DFT results

Cu in Fm-3m, kink in the A step (close-packed, with a square microfacet) on the (111) surface, unreconstructed, from the vicinal (659) surface with kinks 8.8 Å apart and terraces 8.3 Å wide by LDA on rescaled PBEsol geometries (remark: the same calculation in r2SCAN+rVV10 missed its lab check) -> kink creation energy 153 meV, mean thermal kink spacing x0 (independent-kink estimate, 25 °C) 49 nm, mean thermal kink spacing x0 (independent-kink estimate, 200 °C) 5.7 nm, mean thermal kink spacing x0 (independent-kink estimate, 400 °C) 2.0 nm
adsorbed SiH3OC(CF3)(CHC(CF3)(O)) on Rh(211) by optB88-vdW//rev-vdW-DF2 (remark: the same calculation in rev-vdW-DF2 missed its lab check; some starts fell apart, so it may be short-lived) -> adsorption energy E_ads (negative = bound) -2.52 eV, ΔE_form against gas-phase H2O, CH4, SiH4, HF and H2 6.70 eV
Ti(N(CH3)2)2Cl adsorbed on Al-terminated γ-TiAl(110) by RPBE//rev-vdW-DF2 (remark: the same calculation in rev-vdW-DF2 missed its lab check) -> formation energy relative to Ti(s), CH4(g), NH3(g), HCl(g) and H2(g) 1.64 eV
adsorbate-free Ir(111), C atom (bonded to H and 2 C, and to Ir of the surface; one of 5 alike) of intact adsorbed aniline, surface coverage 0.98 nm⁻² by PBEsol ΔSCF on r2SCAN+rVV10 geometries (remark: its lab check passed, but had no case like this) -> C 1s XPS peak position on a Fermi-referenced binding-energy scale calibrated with one measured line 284.50 eV
amorphous In-Ga-Zn oxide (In:Ga:Zn = 2:2:1), Zn atom (bonded to 4 O at 1.86 to 2.19 Å), defect-free, quenched sample 1 by r2SCAN (remark: such values missed their lab check; a learned potential made the glass) -> ⁶⁷Zn C_Q 37.9 MHz, η (EFG) 0.50
the reaction Mo(N(CH3)2)4* → Mo(CH3NCH2)(N(CH3)2)3* + H* on Mo(110) precovered with 3.4 N(CH3)2 per nm², 1.75 nm² cell by harmonic transition-state theory on RPBE//rev-vdW-DF2 (remark: the barrier may be too low, as DFT didn't follow the whole path; may be too fast, as any rise to the separated fragments isn't counted; the reactant is unbound in this method, so this means little) -> log10(kf/s⁻¹) at 200 °C 11.5, log10(kf/s⁻¹) at 300 °C 11.8, log10(kf/s⁻¹) at 400 °C 12.0
a-MoO3 surface (4.1 OH nm⁻²) representing the native oxide of molybdenum, reaction OH* + H2 → H* + H2O, 10 Pa gas pressure, 1.46 nm² cell by transition-state theory on ωB97M-V//r2SCAN+rVV10 (remark: r2SCAN+rVV10 missed its lab check on barriers; a higher saddle may lie on the way; a lower path may exist; one patch of a glass that a learned potential made; other bonds change too) -> lg(r_net / s⁻¹) per site, competing pathways excluded, T = 150 °C -18.0, lg(r_net / s⁻¹) per site, competing pathways excluded, T = 250 °C -13.3, lg(r_net / s⁻¹) per site, competing pathways excluded, T = 350 °C -10.2, lg(r_net / s⁻¹) per site, competing pathways excluded, T = 450 °C -8.1
S in place of one Si atom in the top plane of the Si-terminated PtSi(011) surface, axes b < a < c by rev-vdW-DF2 (remark: metastable, as the impurity lies lower away from the site) -> height of the sulfur atom over the uppermost atoms of the pristine surface 0.12 Å, off-center displacement of S 0.21 Å, shortest S–Pt distance 2.42 Å, shortest S–Si distance 2.89 Å, Bader charge of the sulfur atom -0.33 e, maximum relaxation distance of any host atom 0.08 Å